Calculated properties

Compound, Space group, Case, Method, Result
monoclinic Pd₄AuIn (100) surface, "C2/m, #12", thickness t = 4.2 Å, vdW-DF-C09, electronic DOS in a window of about ±0.2 eV centered on the Fermi energy 0.697 states/eV per atom
tetragonal Hf₅Fe₄Ga (101) surface, "P4/mmm, #123", thickness t = 9.2 Å, r2SCAN, electronic DOS in a window of about ±0.2 eV centered on the Fermi energy 0.560 states/eV per atom; spin polarisation in the vicinity of the Fermi level 1.65 %; largest on-site spin moment 2.982 μB
tetragonal Ti₄MnRh₃ (110) surface, "P4/mmm, #123", thickness t = 8.4 Å, HSE06, electronic DOS in a window of about ±0.2 eV centered on the Fermi energy 0.474 states/eV per atom
HfCoSi, Pnma, "(010) surface, 7.6 Å film", PBEsol, electronic DOS in a window of about ±0.2 eV centered on the Fermi energy 0.761 states/eV per atom
tetragonal BaNi₂SnSb (100) surface, "P4/nmm, #129", thickness t = 6.8 Å, PBEsol, electronic DOS in a window of about ±0.2 eV centered on the Fermi energy 0.876 states/eV per atom
rhombohedral Sc₄Co₂Au, "R3̄m, #166", -, r2SCAN+rVV10, electronic DOS in a window of about ±0.2 eV centered on the Fermi energy 0.472 states/eV per atom
B1 YSb (001) surface, -, thickness t = 18.4 Å, PBEsol, electronic DOS in a window of about ±0.2 eV centered on the Fermi energy 0.131 states/eV per atom
HfPt8, I4/mmm, "(100) surface, 12.6 Å film", PBEsol, electronic DOS in a window of about ±0.2 eV centered on the Fermi energy 1.120 states/eV per atom
Ti2In3, P4/m, "(110) surface, 9.5 Å film", HSE06, electronic DOS in a window of about ±0.2 eV centered on the Fermi energy 0.621 states/eV per atom
Hf5CoZn4, P4/mmm, "(110) surface, 4.6 Å film", LDA, electronic DOS in a window of about ±0.2 eV centered on the Fermi energy 1.067 states/eV per atom
La4PdAg3, P4/mmm, "(110) surface, 7.9 Å film", HSE06, electronic DOS in a window of about ±0.2 eV centered on the Fermi energy 0.764 states/eV per atom
LaTiSb2, P4/nmm, "(101) surface, 11.9 Å film", r2SCAN+SOC, electronic DOS in a window of about ±0.2 eV centered on the Fermi energy 0.938 states/eV per atom
tetragonal Hf₄CuP (101) surface, "P4/mcc, #124", thickness t = 4.0 Å, r2SCAN+SOC, electronic DOS in a window of about ±0.2 eV centered on the Fermi energy 0.906 states/eV per atom
MgHf4N5, I4/m, "(100) surface, 10.6 Å film", r2SCAN+D3(BJ)-ATM, electronic DOS in a window of about ±0.2 eV centered on the Fermi energy 0.331 states/eV per atom
tetragonal Hf₄CN (110) surface, "I4₁md, #109", thickness t = 10.7 Å, r2SCAN, electronic DOS in a window of about ±0.2 eV centered on the Fermi energy 0.603 states/eV per atom
monoclinic Ca₂Pd₆Ga (001) surface, "C2/m, #12", thickness t = 5.9 Å, PBEsol, electronic DOS in a window of about ±0.2 eV centered on the Fermi energy 0.280 states/eV per atom
trigonal SrAgCu₂Sb₂ (101̄0) surface, "P3̄m1, #164", thickness t = 11.4 Å, r2SCAN+SOC, electronic DOS in a window of about ±0.2 eV centered on the Fermi energy 0.425 states/eV per atom
SrCa5Zn6, Cmmm, "(100) surface, 7.8 Å film", rev-vdW-DF2, electronic DOS in a window of about ±0.2 eV centered on the Fermi energy 0.909 states/eV per atom
monoclinic Pt₅Al (110) surface, "C2/m, #12", thickness t = 10.9 Å, r2SCAN+SOC, electronic DOS in a window of about ±0.2 eV centered on the Fermi energy 0.845 states/eV per atom
rhombohedral ordered ScSe₀.₅S₀.₅ (112̄0) surface, "R3m, #160", thickness t = 7.3 Å, WC, electronic DOS in a window of about ±0.2 eV centered on the Fermi energy 0.705 states/eV per atom
HfTiN, P3m1, "(11-20) surface, 6.2 Å film", HSEsol, electronic DOS in a window of about ±0.2 eV centered on the Fermi energy 0.523 states/eV per atom
tetragonal Y₄Ga₂O (100) surface, "I4/mmm, #139", thickness t = 6.7 Å, BEEF-vdW, electronic DOS in a window of about ±0.2 eV centered on the Fermi energy 1.061 states/eV per atom
Ir2InGa, P4/mmm, "(110) surface, 12.6 Å film", OFR2, electronic DOS in a window of about ±0.2 eV centered on the Fermi energy 0.535 states/eV per atom
tetragonal Ba₂Bi, "I4/mmm, #139", -, PBEsol, electronic DOS in a window of about ±0.2 eV centered on the Fermi energy 0.669 states/eV per atom